elementary step RuF₂(ads) + H(ads) → RuF(ads) + HF(ads) on CsCl-type RuSi(110) with Ru/Si termination
functional: rev-vdW-DF2
remark: this method puts whole depositions too far uphill
reaction energy (each species adsorbed separately): 0.06 eV

one layer of pseudomorphic W on Ru(0001)
functional: DFT (PBEsol)
remark: the added element's arrangement is assumed
work function: 5.45 eV

a-SiO₂ (4.1 OH/nm²), reaction O-H* + Ru(acac)2(CO)2 → O-Ru(acac)(CO)2* + Hacac (Ru(acac)2(CO)2 = bis(acetylacetonato)dicarbonylruthenium) at a full inhibitor layer of (dimethylamino)trimethylsilane (bound by SiMe3(NMe2) + H* → SiC3H9* + C2H7N; 2.8 per nm²), at a gas pressure of 10 Pa, in a 1.45 nm² simulation cell
functional: transition-state theory on ωB97M-V//r2SCAN+rVV10
remark: not checked against measurements; from a constrained structure, not a true saddle; one patch of a glass that a learned potential made; the final products' energy is unknown; the slab has a lower form; with estimated vibrations
log10 of the net rate per site in s⁻¹, ignoring competing reactions (150 °C): -37.5
log10 of the net rate per site in s⁻¹, ignoring competing reactions (250 °C): -31.1
log10 of the net rate per site in s⁻¹, ignoring competing reactions (350 °C): -26.8

Heusler ScCu₂Ga, r²SCAN geometry
functional: LAK
product ρλ of resistivity and mean free path (constant mean free path): 13.7 ×10⁻¹⁶ Ω m²

interstitial Sb impurity in hydrogenated silicon nitride dielectric (amorphous SiN:H, [H] = 20 at.%), total cell charge 0, mean over cells of the lowest-energy site
functional: r2SCAN+rVV10 on r2SCAN geometries
remark: not checked against measurements; the glass is a bond-switching model
solution energy (against bulk Sb): 1.62 eV
solution energy (against a free Sb atom): -1.17 eV

wurtzite GaN with Ca on 8.33% of the cation sites and Hf on 8.33% of the cation sites, stress-free, one quasi-random Ga40Ca4Hf4N48 cell
functional: HSE06 hybrid DFT
remark: not checked against measurements
lattice constant a: 3.271 Å
lattice constant c: 5.230 Å

Cl loss from adsorbed MoO₂(NH₂)Cl₂ to give MoO₂(NH₂)Cl* and Cl* on β-Mo₂N(001) with Mo/N termination
functional: harmonic transition-state theory on optB88-vdW//rev-vdW-DF2
remark: the same calculation in rev-vdW-DF2 missed its lab check on barriers
log10 of the forward rate constant in s⁻¹ (200 °C): 12.1
log10 of the forward rate constant in s⁻¹ (300 °C): 12.2
log10 of the forward rate constant in s⁻¹ (400 °C): 12.3
log10 of the backward rate constant in s⁻¹ (300 °C, per site at unit coverages): 2.1

acetylacetone (enol) adsorbed on aminated monoclinic HfO2(001), with 3.8 bridging NH2 and 3.8 bridging OH per nm², coverage 0.95 per nm², reacted: split into C5H7O2 (on Hf) and H (on N), 1 O-H bond opened
functional: rev-vdW-DF2//r2SCAN+rVV10
remark: not checked against measurements; the surface is metastable, as it has a lower form; other products may be lower
reactive adsorption energy from the gas (negative if exothermic): -1.55 eV

Ge (P63/mmc), slip by 1/3[2-1-10] on (0001), in the shuffle set
functional: PBEsol on r2SCAN geometries
remark: not checked against measurements
unstable stacking fault energy (relaxed only along the normal): 1187 mJ/m²

supported Al_5 cluster on bare c-TaN(100) with a distorted substrate, lowest-energy isomer identified, without surface reaction
functional: r2SCAN+rVV10
remark: this method missed its lab check; a larger cell may hold a lower, longer shape; the slab's magnetism may be an artefact; a soft, vacancy-free slab, unlike the real crystal
binding energy per atom against isolated adatoms (positive if bound): 0.19 eV
energy per atom relative to the bulk metal: 0.16 eV
binding energy per atom against free atoms (positive if bound): 3.57 eV
energy to split into adsorbed clusters of 3 and 2 atoms: 0.28 eV

gaseous Ti(tBu)4
functional: PBE0-D3(BJ)
dipole moment: 0.00 D
HOMO energy: -6.43 eV
calculated HOMO-LUMO gap: 5.25 eV
zero-point energy: 1265.8 kJ/mol
standard entropy at 298 K: 671 J/(mol K)
harmonic wavenumber of the strongest infrared band: 2990 cm-1

interstitial H near the pseudomorphic Al₀.₅Ga₀.₅N/GaN(0001) interface, 2.4 Å into the Al0.5Ga0.5N from interface 1, the Ga face, (0001), of GaN against Al0.5Ga0.5N, bonded to 1 N at charge +1, bonded to 2 Al + 1 Ga at charge -1
functional: r2SCAN meta-GGA
remark: one site in one model; its depth differs with its charge; the same calculation in HSE06 missed its lab check
effective correlation energy U (charge 0): -1.59 eV

CoSi₂ (cobalt disilicide) (Fm-3m, cubic), Coᵢ defect, most stable open-site configuration found, dumbbells excluded
functional: PBEsol + dilute-defect thermodynamics with r2SCAN vibrations
remark: not checked against measurements; the vibrations may not be converged with the k-points
log10 of the equilibrium concentration per lattice site at 400 °C (stoichiometric crystal): -6.0
log10 of the equilibrium concentration per lattice site at 400 °C (0.2 at.% excess Co): -2.5
log10 of the equilibrium concentration per lattice site at 400 °C (0.2 at.% excess Si): -8.6

ScPdSn (P-62c, hexagonal), r²SCAN geometry
functional: r2SCAN + spin-orbit coupling + Boltzmann transport with a constant mean free path
remark: the same calculation in r2SCAN missed its lab check; so anisotropic that a polycrystal's value can lie far from the mean
apparent carrier density from the size of the mean Hall coefficient at 295 K: 2.72 ×10²² cm⁻³
Hall mobility at 295 K per nm of mean free path: 0.541 cm²/(V s)

free-standing monolayer 1H-MoS₂ with a 21.8°, S-S-bonded 5-7 tilt boundary and one adsorbed Re atom
functional: r2SCAN+rVV10
remark: this method missed its lab check
energy relative to bulk Re (at its deepest site): -0.08 eV
energy relative to an adatom on the pristine sheet (at its deepest site): -6.34 eV

amorphous oxide with a metal composition of In:Ga:Zn = 2:2:1, Ga atom (bonded to 4 O; 3.25 Å from the defect) at interstitial H (charge -1; as a hydroxyl; nearest metals Ga at 2.3 Å, In at 2.4 Å, In at 2.4 Å, Zn at 2.5 Å and Ga at 2.5 Å)
functional: r2SCAN meta-GGA
remark: such values missed their lab check; a learned potential made the glass; it may ionize in a larger cell; metals trap two of the electrons, and in HSE06 such forms are almost never as stable as charge +1
quadrupole coupling C_Q of ⁷¹Ga: -7.9 MHz
field-gradient asymmetry η: 0.49

a-InGaZnO₄, Ga atom (bonded to 4 O; 3.75 Å from the defect) at an O vacancy (charge +2; the missing O was bonded to 3 In and 1 Ga; nearest metals In at 2.2 Å, Ga at 2.2 Å, In at 2.4 Å, In at 2.9 Å and Zn at 3.5 Å)
functional: r2SCAN meta-GGA
remark: such values missed their lab check; a learned potential made the glass
quadrupole coupling C_Q of ⁷¹Ga: -11.8 MHz
field-gradient asymmetry η: 0.59

bare Mo(110), dicarbonyl(methylcyclopentadienyl)(nitrosyl)molybdenum adsorbed on a full inhibitor layer of bis(dimethylamino)dimethylsilane (bound by SiMe2(NMe2)2 → SiC6H17N2* + ½ H2; 2.0 per nm²), less one molecule per cell,, 1.54 nm² cell
functional: transition-state theory on optB88-vdW//r2SCAN+rVV10
remark: not checked against measurements; the adsorbed molecule has taken so much charge that it has all but reacted; with estimated vibrations
Arrhenius activation energy of molecular desorption (250 °C): 6.01 eV
log10 of the rate constant of molecular desorption in s⁻¹ (150 °C): -50.2
log10 of the rate constant of molecular desorption in s⁻¹ (250 °C): -36.5
log10 of the rate constant of molecular desorption in s⁻¹ (350 °C): -27.2

Zn-Hf co-doped h-BN-like AlN (16.7% Zn, 16.7% Hf of cation sites), constrained to be planar, 0 GPa, Al₃₂Zn₈Hf₈N₄₈ quasirandom supercell, single configuration
functional: HSE06 on r2SCAN+rVV10 geometries
remark: not checked against measurements
energy relative to the wurtzite phase: 158.8 meV per formula unit

hexagonal MoSi₂(10-11) slab with a layer of Br adatoms on its Si-terminated surface, in-plane cell area 1.07 nm²
functional: rev-vdW-DF2
work function (0.9 per nm²): 4.91 eV
mean Bader charge per adsorbate (0.9 per nm²): -0.56 e
work function (2.8 per nm²): 4.98 eV
mean Bader charge per adsorbate (2.8 per nm²): -0.58 e
work function (3.7 per nm²): 4.91 eV
mean Bader charge per adsorbate (3.7 per nm²): -0.57 e

a-Ga₂O₃, H atom (neighbours Ga at 1.52 Å (which has 4 O); nearest O at 2.38 and 2.53 Å) at an O vacancy holding two H (charge 0; as two H on metals; the missing O was bonded to 3 Ga; nearest metals Ga at 1.8 Å, Ga at 1.8 Å, Ga at 2.5 Å, Ga at 3.1 Å and Ga at 3.5 Å)
functional: r2SCAN meta-GGA
remark: such values missed their lab check, which had only other elements; a learned potential made the glass
quadrupole coupling C_Q of ²H: 0.083 MHz
field-gradient asymmetry η: 0.06

diamond cubic elemental silicon (Fd-3m, cubic), Co_Si defect, charge-neutral paramagnetic centers with 1 unpaired electron, N_def = 1×10^20 cm^-3
functional: PBEsol (partly with r2SCAN force constants) + T-matrix and Boltzmann transport
remark: the same calculation in r2SCAN missed its lab check; leaves out scattering by the defect's spin or reorientation; rough, as its electronic state depends on the k-points
reduction of the lattice thermal conductivity at 300 K: 69 %
added thermal resistivity at 300 K: 17 m K/kW

loss of a C atom from CCCC* to the Rh(211) surface, leaving CCC* + C*
functional: harmonic transition-state theory on r2SCAN+rVV10//rev-vdW-DF2
remark: the same calculation in rev-vdW-DF2 missed its lab check on barriers; the slab's lower magnetic state isn't used
log10 of the forward rate constant in s⁻¹ (200 °C): 1.4
log10 of the forward rate constant in s⁻¹ (300 °C): 3.5
log10 of the forward rate constant in s⁻¹ (400 °C): 5.0
log10 of the backward rate constant in s⁻¹ (300 °C, per site at unit coverages): -0.7

the Σ3 (771)/(113)[1-10] asymmetric tilt grain boundary in fcc Al
functional: r2SCAN + Landauer transport
remark: this method missed its lab check
specific resistance: 0.239 fΩ m²
mean electron reflection probability (incident from the (771) grain): 23.1 %
mean electron reflection probability (incident from the (113) grain): 27.1 %
Landauer conductance per area: 1.050 ×10¹⁵ S/m²

HfO₂ (polar orthorhombic Pca2₁) doped with Ni on 6.25% of the cation sublattice and charge-balanced by vacancies on 3.12% of O sites, 0 GPa, Hf₃₀Ni₂O₆₂ quasirandom supercell, single configuration
functional: r2SCAN meta-GGA
remark: not checked against measurements
lattice constant a: 5.225 Å
lattice constant b: 5.030 Å
lattice constant c: 5.072 Å

H interstitial at the coincidence interface between tetragonal WSi₂(110) and Ta-terminated TaN(0001) (WC structure), 1 solute per 0.71 nm², 4:9 surface unit cell match, twist angle 0.2°, TaN strain 3.1% and 2.3%
functional: DFT (PBEsol)
remark: not checked against measurements; an idealized interface, with no sites tried inside the TaN
segregation energy from an interstitial site in bulk WSi2 (negative if bound) (most stable site): -1.37 eV

an O vacancy with added F near the interface of amorphous SiO2 on amorphous InGaZnO4, 6.3 Å into the amorphous InGaZnO4 from interface 2
functional: HISS
remark: one site in one model; an unsure charge correction; a lower structure may be missing; not checked against measurements
binding energy (positive if bound) relative to a free F atom (Fermi level at the VBM of amorphous InGaZnO4): 1.78 eV
binding energy (positive if bound) relative to a free F atom (Fermi level at mid-gap of amorphous InGaZnO4): 3.55 eV
binding energy (positive if bound) relative to a free F atom (Fermi level at the CBM of amorphous InGaZnO4): 5.33 eV

m-phase Hf₀.₅Zr₀.₅O₂ (P21/c) with a cerium content of 9.38% of all cations, 0 GPa, Zr₁₅Hf₁₄Ce₃O₆₄ quasirandom supercell, single configuration
functional: r2SCAN+rVV10
mean Born effective charge of Ce: 5.50 e
mean Born effective charge of Hf: 5.24 e
mean Born effective charge of Zr: 5.30 e
mean Born effective charge of O: -2.65 e

wurtzite AlN doped with 8.33% Gd on the cation sites, 0 GPa, Al₄₄Gd₄N₄₈ quasirandom supercell, single configuration
functional: DFT-LDA
remark: not checked against measurements
lattice constant a: 3.151 Å
lattice constant c: 4.999 Å

polar orthorhombic Hf₀.₅Zr₀.₅O₂ (space group Pca2_1) with 6.25% of the cations replaced by La and 6.25% by Ta, 0 GPa, Hf₁₄Zr₁₄La₂Ta₂O₆₄ quasirandom supercell, single configuration
functional: r2SCAN+rVV10
mean Bader charge of La: 2.15 e
mean Bader charge of Hf: 2.73 e
mean Bader charge of Zr: 2.69 e
mean Bader charge of Ta: 3.03 e
mean Bader charge of O: -1.35 e

interstitial H in amorphous In-Ga-Zn-O with an In:Ga:Zn atomic ratio of 1:3:6, structure 2, 154 atoms per cell, E_F = E_C, μ = ½E(H₂)
functional: HSE06 hybrid DFT
remark: a learned potential made the glass; the activation energy is too high, to judge by measurements
lowest formation energy plus long-range migration barrier (charge +1): 0.43 eV

the gas-phase dissociative ionization e⁻ + CH2=CMeCOOMe → CH3C(CH2)C(O)OCH2 + H⁺ + 2 e⁻, parent molecule: methyl methacrylate
functional: ωB97M-V//ωB97X-D3(BJ)
remark: a structure keeps a stray imaginary mode
thermochemical threshold energy at 0 K: 17.63 eV